Computed values

rVV10 predicts that triclinic C10H10Cl2ZnN6O2 in P-1 has a bulk elastic modulus of 23 GPa. r²SCAN gives tetragonal At2 Cd1 in I-42d an orientationally averaged effective hole mass (harmonic average) of 0.547 m_0, a modulus of rigidity (Hill average) of 4.44 GPa, an E_VRH of 11.26 GPa, an elastic stiffness c11 of 11.31 GPa and an elastic stiffness c12 of 4.16 GPa.